DFT results

When TiNb2Si6 [C222] is calculated with r²SCAN, the density of states at the Fermi energy is 0.23 per eV per atom. When CaMg5Au6 [P2/m] is calculated with r²SCAN, the computed energy band gap is 0.00 eV.